First-principles data

clean ruthenium (0001) surface, Hf(NO3)4 adsorbed on a full inhibitor layer of acetylacetone (enol) (bound by Hacac → C5H7O2* + ½ H2; 2.5 per nm²), 1.57 nm² cell | transition-state theory on r²SCAN+rVV10 (remark: not checked against measurements; it binds more strongly between the inhibitors; the adsorbed precursor is ionized, so this holds only at about one per cell; with estimated vibrations) | Arrhenius desorption activation energy of the intact molecule at 250 °C 0.91 eV | log10 of the pre-exponential for desorption of the adsorbed molecule without reaction, in s⁻¹, at 250 °C 17.7 | base-10 logarithm of the rate constant for desorption of the intact molecule in s⁻¹ at 150 °C 6.8 | base-10 logarithm of the rate constant for desorption of the intact molecule in s⁻¹ at 250 °C 8.9 | base-10 logarithm of the rate constant for desorption of the intact molecule in s⁻¹ at 350 °C 10.3
amorphous HfO2 surface with an OH density of 6.7 nm⁻², thiophene adsorbed, 1.19 nm² cell | transition-state theory on rev-vdW-DF2//r²SCAN+rVV10 (remark: not checked against measurements; one patch of a glass that a learned potential made) | Arrhenius desorption activation energy of the intact molecule at 250 °C 0.52 eV | base-10 logarithm of the rate constant for desorption of the intact molecule in s⁻¹ at 150 °C 9.6 | base-10 logarithm of the rate constant for desorption of the intact molecule in s⁻¹ at 250 °C 10.9 | base-10 logarithm of the rate constant for desorption of the intact molecule in s⁻¹ at 350 °C 11.7 | base-10 logarithm of the rate constant for desorption of the intact molecule in s⁻¹ at 450 °C 12.2
methylated amorphous SiO2 with 2.8 Si-CH3/nm² and 1.4 OH/nm² (model of SiOCH), H2O adsorbed on a full inhibitor layer of (dimethylamino)trimethylsilane (bound by SiMe3(NMe2) + H* → SiC3H9* + C2H7N; 0.7 per nm²), 1.45 nm² cell | transition-state theory on r²SCAN+rVV10 (remark: this method missed its lab check on layers' densities and losses; one patch of a glass that a learned potential made; the slab may have a lower form) | Arrhenius desorption activation energy of the intact molecule at 250 °C 0.23 eV | log10 of the pre-exponential for desorption of the adsorbed molecule without reaction, in s⁻¹, at 250 °C 14.4 | base-10 logarithm of the rate constant for desorption of the intact molecule in s⁻¹ at 150 °C 11.6 | base-10 logarithm of the rate constant for desorption of the intact molecule in s⁻¹ at 250 °C 12.2 | base-10 logarithm of the rate constant for desorption of the intact molecule in s⁻¹ at 350 °C 12.5 | base-10 logarithm of the rate constant for desorption of the intact molecule in s⁻¹ at 450 °C 12.7
clean tungsten (110) surface, MoCl5 adsorbed on a full inhibitor layer of hexanethiol (bound by HexSH → C6H13S* + ½ H2; 6.1 per nm²), 1.48 nm² cell | transition-state theory on optB88-vdW//r²SCAN+rVV10 (remark: not checked against measurements; each molecule is taken to wait as the bound ion; the adsorbed precursor is ionized, so this holds only at about one per cell; with estimated vibrations) | Arrhenius desorption activation energy of the intact molecule at 400 °C 1.13 eV | base-10 logarithm of the rate constant for desorption of the intact molecule in s⁻¹ at 250 °C 5.9 | base-10 logarithm of the rate constant for desorption of the intact molecule in s⁻¹ at 400 °C 8.4 | base-10 logarithm of the rate constant for desorption of the intact molecule in s⁻¹ at 550 °C 9.9
clean molybdenum (110) surface, MoOCl4 adsorbed on a full inhibitor layer of ethanol (bound by EtOH → C2H5O* + ½ H2; 5.9 per nm²), 1.54 nm² cell | transition-state theory on rev-vdW-DF2//r²SCAN+rVV10 (remark: not checked against measurements; the adsorbed precursor is ionized, so this holds only at about one per cell; with estimated vibrations) | Arrhenius desorption activation energy of the intact molecule at 400 °C 2.26 eV | base-10 logarithm of the rate constant for desorption of the intact molecule in s⁻¹ at 250 °C -5.3 | base-10 logarithm of the rate constant for desorption of the intact molecule in s⁻¹ at 400 °C -0.4 | base-10 logarithm of the rate constant for desorption of the intact molecule in s⁻¹ at 550 °C 2.7
amorphous Si3N4 with 4.3 NH2 and 4.3 NH per nm², (cyclopentadienyl)tris(dimethylamido)hafnium adsorbed on a full inhibitor layer of butanoic acid (bound by nPrCOOH + NH2* → C4H7O2* + NH3; 4.3 per nm²), 1.16 nm² cell | transition-state theory on optB88-vdW//r²SCAN+rVV10 (remark: not checked against measurements; one patch of a glass that a learned potential made; the slab has a lower form; with estimated vibrations) | Arrhenius desorption activation energy of the intact molecule at 250 °C 1.05 eV | base-10 logarithm of the rate constant for desorption of the intact molecule in s⁻¹ at 150 °C 6.6 | base-10 logarithm of the rate constant for desorption of the intact molecule in s⁻¹ at 250 °C 9.0 | base-10 logarithm of the rate constant for desorption of the intact molecule in s⁻¹ at 350 °C 10.6
amorphous Al2O3 surface with an OH density of 7.2 nm⁻², MoO2Cl2 adsorbed on a full inhibitor layer of benzenethiol (bound by PhSH + OH* → C6H5S* + H2O; 2.7 per nm²), less one molecule per cell,, 1.11 nm² cell | transition-state theory on rev-vdW-DF2//r²SCAN+rVV10 (remark: not checked against measurements; one patch of a glass that a learned potential made; the slab has a lower form; with estimated vibrations) | Arrhenius desorption activation energy of the intact molecule at 400 °C 1.04 eV | base-10 logarithm of the rate constant for desorption of the intact molecule in s⁻¹ at 250 °C 7.2 | base-10 logarithm of the rate constant for desorption of the intact molecule in s⁻¹ at 400 °C 9.5 | base-10 logarithm of the rate constant for desorption of the intact molecule in s⁻¹ at 550 °C 10.9
clean TiN (100) facet, bis(tert-butylimido)bis(dimethylamido)molybdenum adsorbed on a full inhibitor layer of bis(dimethylamino)dimethylsilane (bound by SiMe2(NMe2)2 → SiC4H12N* + C2H6N*; 1.1 per nm²), less one molecule per cell,, 1.78 nm² cell | transition-state theory on rev-vdW-DF2//r²SCAN+rVV10 (remark: not checked against measurements; with estimated vibrations) | Arrhenius desorption activation energy of the intact molecule at 250 °C 2.90 eV | base-10 logarithm of the rate constant for desorption of the intact molecule in s⁻¹ at 150 °C -10.4 | base-10 logarithm of the rate constant for desorption of the intact molecule in s⁻¹ at 250 °C -3.8 | base-10 logarithm of the rate constant for desorption of the intact molecule in s⁻¹ at 350 °C 0.7